Computed values

Within ωB97M-V without VV10//ωB97X-D3(BJ), gaseous GaF3(py) (name: trifluoro(pyridine)gallium) (remark: not checked against measurements) is found to have a mean static electronic polarisability of 12.9 Å^3. Within r2SCAN + T-matrix and Boltzmann transport, Mg on the Ge site in zinc-blende GeSi (ordered structure, neutral charge state, 2 unpaired electrons, defect concentration 1×10²⁰ cm⁻³) (remark: this method missed its lab check; leaves out scattering by the defect's spin or reorientation; the change in the bonds probably reaches beyond the atoms calculated; rough, as its electronic state depends on the k-points; the real, disordered material conducts heat much less well; sensitive to a small gap between the defect's levels) is found to have a mean phonon-defect scattering rate at 0.5 THz (mass perturbation only) of 0.0042 ns⁻¹, a mean phonon-defect scattering rate at 1 THz (mass perturbation only) of 0.068 ns⁻¹, a mean phonon-defect scattering rate at 1.5 THz (mass perturbation only) of 0.35 ns⁻¹, a mean phonon-defect scattering rate at 2 THz (mass perturbation only) of 1.2 ns⁻¹, a mean phonon-defect scattering rate at 3 THz (mass perturbation only) of 11 ns⁻¹ and a mean phonon-defect scattering rate at 4 THz (mass perturbation only) of 45 ns⁻¹.